DFT results

C2H4O2N2 (P-1) by r2SCAN+D4 -> net magnetic moment μ 0.00 μB per atom
tetragonal BiK (No. 123) by DFT (r2SCAN) -> smallest principal value of ħω_p 1.88 eV, fraction of incident solar radiation absorbed by a flat surface 30 %, −Re(ε)/Im(ε) at a wavelength of 1550 nm 6.14, optical reflectivity at a wavelength of 1550 nm 68 %, reflectance contrast between polarisations at 1550 nm 86 points, middle principal plasma frequency normalised by the highest 1
Zr3Ta2Ir3S (P63/mcm) by a learned potential, quasi-harmonic to first order, on a structure that the potential relaxed and DFT didn't -> average linear thermal expansion coefficient at 300 K (machine-learning potential) 7.2 ×10⁻⁶ K⁻¹, mean linear thermal expansion coefficient from 300 to 1000 K predicted by a machine-learning potential 7.4 ×10⁻⁶ K⁻¹, Grüneisen parameter γ at 300 K (MLIP) 1.99, αV KT (300 K, ML potential) 4.48 MPa/K, a-axis CTE at 300 K (MLIP) 6.1 ×10⁻⁶ K⁻¹, MLIP-predicted axial thermal expansion coefficient αb at 300 K 6.1 ×10⁻⁶ K⁻¹
trigonal Zr3CuTe6 (No. 162), spin-unpolarized by DFT (r2SCAN) -> formation energy from the elements -0.90 eV per atom